Calculated properties

Crystal  Symmetry  Functional  Remark  Result
NdCu3S3  P-31m, no. 162  an optimally tuned hybrid (PBE-based)  4f levels left out  theoretical excess of the least direct gap over the band gap, by the optimally tuned hybrid 0.38 eV; tuned share of exact exchange at short range 24.4 %; spread of the Wannier function that it's tuned on 3.25 Å²
CsLaCdS3  Cmcm  an optimally tuned hybrid (PBE-based, with a spin-orbit correction)  -  theoretical excess of the least direct gap over the band gap, by the optimally tuned hybrid 0.00 eV
kyawthuite (BiSbO4)  C2/c  an optimally tuned hybrid (PBE-based, with a spin-orbit correction)  -  theoretical excess of the least direct gap over the band gap, by the optimally tuned hybrid 0.10 eV
CaAsS3  P2_1/c, no. 14  an optimally tuned hybrid (PBE-based, with a spin-orbit correction)  -  theoretical excess of the least direct gap over the band gap, by the optimally tuned hybrid 0.16 eV
monoclinic hafnium dioxide  -  an optimally tuned hybrid (PBE-based, with a spin-orbit correction)  -  theoretical excess of the least direct gap over the band gap, by the optimally tuned hybrid 0.08 eV
Ag2Nb4O11  Cc  an optimally tuned hybrid (PBE-based, with a spin-orbit correction)  -  theoretical excess of the least direct gap over the band gap, by the optimally tuned hybrid 0.03 eV
pyrochlore bismuth pyrostannate  Fd-3m, no. 227  an optimally tuned hybrid (PBE-based, with a spin-orbit correction)  -  theoretical excess of the least direct gap over the band gap, by the optimally tuned hybrid 0.31 eV
CaB2C6  Fmm2, no. 42  an optimally tuned hybrid (PBE-based)  -  theoretical excess of the least direct gap over the band gap, by the optimally tuned hybrid 0.00 eV; tuned share of exact exchange at short range 16.5 %; spread of the Wannier function that it's tuned on 2.65 Å²
K4Hf5O12  P-3m1, no. 164  an optimally tuned hybrid (PBE-based, with a spin-orbit correction)  -  theoretical excess of the least direct gap over the band gap, by the optimally tuned hybrid 0.00 eV
La2MgSnO6  P21/c  an optimally tuned hybrid (PBE-based, with a spin-orbit correction)  -  theoretical excess of the least direct gap over the band gap, by the optimally tuned hybrid 0.21 eV
cubic BaZrO3  Pm-3m  an optimally tuned hybrid (PBE-based, with a spin-orbit correction)  -  theoretical excess of the least direct gap over the band gap, by the optimally tuned hybrid 0.23 eV
melilite-type Y2Be2GeO7  -  an optimally tuned hybrid (PBE-based, with a spin-orbit correction)  -  theoretical excess of the least direct gap over the band gap, by the optimally tuned hybrid 0.00 eV
CdInF5  C2/c, no. 15  an optimally tuned hybrid (PBE-based, with a spin-orbit correction)  -  theoretical excess of the least direct gap over the band gap, by the optimally tuned hybrid 0.00 eV
Tl2CdTe2  P2_1/c, no. 14  an optimally tuned hybrid (PBE-based, with a spin-orbit correction)  -  theoretical excess of the least direct gap over the band gap, by the optimally tuned hybrid 0.28 eV
wadsleyite (magnesium orthosilicate)  Imma, no. 74  an optimally tuned hybrid (PBE-based)  -  theoretical excess of the least direct gap over the band gap, by the optimally tuned hybrid 0.00 eV; tuned share of exact exchange at short range 36.1 %; spread of the Wannier function that it's tuned on 0.86 Å²
pyrite-type MgSe2  -  an optimally tuned hybrid (PBE-based, with a spin-orbit correction)  -  theoretical excess of the least direct gap over the band gap, by the optimally tuned hybrid 0.20 eV
KAgO  I4/mmm, no. 139  an optimally tuned hybrid (PBE-based, with a spin-orbit correction)  -  theoretical excess of the least direct gap over the band gap, by the optimally tuned hybrid 0.00 eV
Ag2AlBS4  I-4, no. 82  an optimally tuned hybrid (PBE-based, with a spin-orbit correction)  -  theoretical excess of the least direct gap over the band gap, by the optimally tuned hybrid 0.21 eV
Th(SeO3)(SeO4)  P2_1/c, no. 14  an optimally tuned hybrid (PBE-based, with a spin-orbit correction)  -  theoretical excess of the least direct gap over the band gap, by the optimally tuned hybrid 0.02 eV
Sc2TiO5  Cmc2_1, no. 36  an optimally tuned hybrid (PBE-based)  -  theoretical excess of the least direct gap over the band gap, by the optimally tuned hybrid 0.04 eV; tuned share of exact exchange at short range 24.5 %; spread of the Wannier function that it's tuned on 1.08 Å²
AgGa2PSe2  I-4m2, no. 119  an optimally tuned hybrid (PBE-based, with a spin-orbit correction)  -  theoretical excess of the least direct gap over the band gap, by the optimally tuned hybrid 0.00 eV
CsGaS2-mC16  C2/c, no. 15  an optimally tuned hybrid (PBE-based, with a spin-orbit correction)  -  theoretical excess of the least direct gap over the band gap, by the optimally tuned hybrid 0.02 eV
Zn2TaN3  Cmc21  an optimally tuned hybrid (PBE-based, with a spin-orbit correction)  -  theoretical excess of the least direct gap over the band gap, by the optimally tuned hybrid 0.07 eV
CuAu-ordered Ga0.5Al0.5As  P-4m2, no. 115  an optimally tuned hybrid (PBE-based, with a spin-orbit correction)  -  theoretical excess of the least direct gap over the band gap, by the optimally tuned hybrid 0.10 eV
Li2HfSe2S  Immm, no. 71  an optimally tuned hybrid (PBE-based, with a spin-orbit correction)  -  theoretical excess of the least direct gap over the band gap, by the optimally tuned hybrid 0.49 eV
ordered BeGeAs1.5P0.5  C2, no. 5  an optimally tuned hybrid (PBE-based, with a spin-orbit correction)  -  theoretical excess of the least direct gap over the band gap, by the optimally tuned hybrid 0.39 eV
Li2MgZrO4  I-4m2, no. 119  an optimally tuned hybrid (PBE-based, with a spin-orbit correction)  -  theoretical excess of the least direct gap over the band gap, by the optimally tuned hybrid 0.22 eV
Rb2TiW3O12  R-3m, no. 166  an optimally tuned hybrid (PBE-based, with a spin-orbit correction)  -  theoretical excess of the least direct gap over the band gap, by the optimally tuned hybrid 0.09 eV
Ba3Sc4O9  R-3  an optimally tuned hybrid (PBE-based, with a spin-orbit correction)  -  theoretical excess of the least direct gap over the band gap, by the optimally tuned hybrid 0.22 eV
magnesium silicide  Fm-3m, no. 225  an optimally tuned hybrid (PBE-based)  -  theoretical excess of the least direct gap over the band gap, by the optimally tuned hybrid 1.90 eV; tuned share of exact exchange at short range 15.7 %; spread of the Wannier function that it's tuned on 4.76 Å²
zinc thiogallate  P-42m, no. 111  an optimally tuned hybrid (PBE-based, with a spin-orbit correction)  -  theoretical excess of the least direct gap over the band gap, by the optimally tuned hybrid 0.00 eV
scheelite-type scandium vanadate  -  an optimally tuned hybrid (PBE-based)  -  theoretical excess of the least direct gap over the band gap, by the optimally tuned hybrid 0.00 eV; tuned share of exact exchange at short range 19.6 %; spread of the Wannier function that it's tuned on 1.10 Å²